DFT results

cubic Zn$_{2}$La (Fd-3m, no. 227), neutral Zn vacancy, 24-atom cell, Zn-rich | DFT (PBE) (remark: doubtful) | energy of formation: 1.39 eV
orthorhombic Pb$_{4}$SnSeTe$_{4}$(100) slab (Imm2, no. 44), 9.1 Å film | DFT (PBE) | E$_{surf}$: 0.18 J m-2
AgCl₆InRb₂ double perovskite (Fm3̄m, no. 225) | revPBE | atomic volume: 31.5 Å³/atom
monoclinic H$_{4}$FeMnO$_{4}$ (P2/m, no. 10), 2D form, 1 layer | DFT (LDA) (remark: not the ground state; doubtful) | work function Φ: 1.89 eV
rhombohedral HfSiC$_{2}$ (R3m, no. 160), B atom occupying a Si lattice site, 1 in 7 | DFT (PBEsol) (remark: doubtful) | net spin magnetic moment per cell: 0.302 μB | largest single-site spin moment (m$_{max}$): 0.042 μB
WMo3C4 (Imm2), Ti substituting for W, 1 in 4 | DFT (PBEsol) | density of states within about 0.4 eV of the Fermi energy: 0.281 states/eV per atom
monoclinic TiNbSiGe (Cm, no. 8), neutral H at an interstitial site, 32-atom cell | DFT (PBE) | density of states within about 0.4 eV of the Fermi energy: 0.493 states/eV per atom
TaNb4CN4 (P-6m2), S substituting for N (next to 6 Nb), 1 in 16 | DFT (PBE) | density of states within about 0.4 eV of the Fermi energy: 0.254 states/eV per atom